First-principles data

Task: estimate the PET-OMAD-S (machine-learned potential) result for SrPbTi2O6 (P4/mmm) (P4/mmm order with 67% unlike pairs).
Answer: volume 11.9 Å³/atom

Q: What does DFT (PBEsol) give for ScNbCo2Sb2 (R3m)?
A: The volume is 17.6 Å³/atom.